DFT results

formula	space group	system	functional	conduction band minimum below the vacuum level [eV]
Bi2Sb2Se3Te3	Cm, No. 8	(010) facet, 4.2 Å film	DFT (PBE)	3.57
GaNbO4	I-4m2, No. 119	(100) facet, 7.6 Å film	BLYP	4.02
hexagonal GaTe	P63/mmc	sheet, 3 layers	PBE+D3(BJ)	4.18
SnGeSb2Te5	Cm	(010) surface, 6.1 Å film	DFT (PBEsol)	3.77